DFT results

Within r2SCAN+rVV10//rev-vdW-DF2, the reaction MoH2Cp2* + H* → MoH2(Cp)* + CpH* on Mo(321) precovered with 10.8 H per nm² (surface cell area 1.67 nm²) (remark: the same calculation in rev-vdW-DF2 missed its lab check on clean surfaces' barriers; an adsorbate's ring lies on the surface, and has nearly left its metal; a lower path, on which other bonds change too, may exist; only an estimate, as no saddle converged) is found to have an E_act vs. separately adsorbed reactants of 2.25 eV.
the elementary step Rh(CH2CHCH2)3* + O* → Rh(CH2CHCH2)2* + CH2CH(CH2)O* on Rh(100) was studied in optB88-vdW//rev-vdW-DF2 (remark: the same calculation in rev-vdW-DF2 missed its lab check; a bond is so stretched that an adsorbate may be little more than its pieces; the barrier may be far too high, as the path may not begin at the reactant's lowest pose; the path may not begin at the reactant's pose; DFT didn't follow the whole path), where its E_act vs. separately adsorbed reactants equals 1.15 eV.
Within optB88-vdW//rev-vdW-DF2, the reaction cyclo[C(CH)CCCHCH(O)]* + O* → cyclo[C(CH)CCCCH(O)]* + OH* on Ir(100) (remark: the same calculation in rev-vdW-DF2 missed its lab check) is found to have an E_act vs. separately adsorbed reactants of 1.56 eV.